Simulation summary

## the transition state of the gas-phase protolysis WH2Cp2 + HN(CH3)2 → WH(N(CH3)2)Cp2 + H2, singlet path
ωB97X-D3(BJ) results
forming H–H bond length: 1.43 Å
Mayer bond order (MBO) of the H–H bond being formed: 0.35

## transition state of the gas-phase protolysis MoH2Cp2 + HN(CH3)2 → MoH(N(CH3)2)Cp2 + H2, singlet path
ωB97X-D3(BJ) results
forming H–H bond length: 1.52 Å
Mayer bond order (MBO) of the H–H bond being formed: 0.25

## reactant complex of the gas-phase protolysis NbH3Cp2 + HCl → NbH2Cp2Cl + H2, singlet
ωB97X-D3(BJ) results
H–H distance (bond formed in the reaction): 1.56 Å
bond order (Mayer) of the H-H bond created by the reaction: 0.09

## gas-phase TS for protolytic formation of SiHCl₂SCH₃ from SiH₂Cl₂ and CH₃SH with release of H₂, singlet path
ωB97X-D3(BJ) results
forming H–H bond length: 1.18 Å
Mayer bond order (MBO) of the H–H bond being formed: 0.26